Simulation summary

| compound | space group | system | theory | remark | static relative permittivity | measured |
|---|---|---|---|---|---|---|
| tetragonal NaLiRaSnSe4 | I-4, no. 82 | uniaxial strain ε = +1.2% along [001] | DFT-PBEsol | - | 10.7 | - |
| elpasolite Na2LiAlH6 | - | - | DFT-r2SCAN | - | 11.8 | - |
| rhombohedral KRhS2 | R-3m, no. 166 | - | DFT-PBEsol | doubtful | 12.3 | - |
| orthorhombic Ba2SrO3 | Immm, no. 71 | uniaxial strain ε = -1.5% along [010] | DFT-r2SCAN | - | 41.0 | - |
| Lu2C3N6 | R32 | +2.25% biaxial strain in the (10-10) plane | DFT-r2SCAN | - | 9.1 | - |
| monoclinic NaLiCa2AsP | Pm, no. 6 | (2,2) superlattice | r2SCAN+D3(BJ) | - | 9.6 | - |
| Y2Se3 | R-3c | - | DFT-PBEsol | - | 17.7 | - |
| monoclinic PbMg4S3Se2 | C2/m, no. 12 | - | DFT-PBEsol | - | 25.9 | - |
| K2AcLaO4 | P2/m | - | DFT-r2SCAN | - | 18.0 | - |
| rhombohedral LuRhF6 | R-3, no. 148 | - | DFT-PBEsol | - | 5.7 | - |
| FrK4Br5 | Immm | +1.2% uniaxial strain along [010] | DFT-PBEsol | - | 7.0 | - |
| tetragonal Cs2K2Mg4SbP3 | I4mm, no. 107 | - | DFT-PBEsol | - | 12.5 | - |
| ZnSe | - | - | SOGGA | doubtful | 10.1 | static permittivity = 9.2 (zincblende) |
| cubic Rb4ClBr3 | Pm-3m, no. 221 | - | DFT-r2SCAN | - | 5.1 | RbCl0.25Br0.75 (alloy, Fm-3m): static permittivity = 5.08 (single crystal, 298 K) |
| orthorhombic BaAg2SiS4 | I222, no. 23 | - | DFT-PBEsol | doubtful | 12.1 | - |
| monoclinic Ba4PI4Br | C2/m, no. 12 | - | DFT-PBEsol | - | 9.4 | - |